At the r2SCAN level, Al2GeS (space group I-42d) shows an E$_{form}$ of -0.51 eV/atom. According to r2SCAN, Sn$_{3}$InY$_{2}$ (space group Cmmm, no. 65) has a net magnetic moment μ of 0.00 μ_B/atom. At the HSE06, on the structure from r2SCAN level, V$_{2}$Mg$_{3}$O$_{8}$ (space group Cmce, no. 64) shows an electronic contribution to the relative permittivity at the HSE06 level of 3.44. According to r2SCAN+rVV10, V$_{2}$Ba$_{3}$O$_{3}$S$_{4}$ (space group P6$_{3}$, no. 173) has a B$_{0}$ of 53 GPa. According to r2SCAN with the gap of HSE06, with independent particles, Mg$_{2}$K$_{2}$Si$_{2}$O$_{7}$ (space group P$\bar{3}$1m, no. 162) has a highest principal refractive index n$_{max}$ (λ → ∞) of 1.65 and a WDD single-effective-oscillator energy E$_{o}$ of 13.9 eV. According to r2SCAN, Al$_{2}$SrO$_{4}$ (space group P2$_{1}$/c, no. 14) has a phonon mean free path at 50% cumulative lattice thermal conductivity at room temperature (BTE, r2SCAN) of 21.5 nm and a four-phonon contribution to the total scattering rate of heat-carrying phonons at room temperature (BTE, r2SCAN) of 10.2 %. According to r2SCANh, HgY$_{2}$O$_{4}$ (space group C2/m, no. 12) has an optical permittivity ε$_{opt}$ of 4.17, a frequency of the lowest Γ-point optical mode of 58 1/cm and a top of the phonon spectrum at Γ with the LO–TO correction applied of 736 1/cm. According to r2SCAN, Y$_{3}$Se$_{4}$ (space group R3m, no. 160) has an intermediate principal plasma energy normalized to the largest of 1, a solar absorptance of a flat surface of 72 %, a negative of the ratio of the real to the imaginary part of the permittivity at 1550 nm of 0.00, a reflectance at 1550 nm of 63 % and a difference in reflectivity between polarization directions at a wavelength of 1550 nm of 43 points.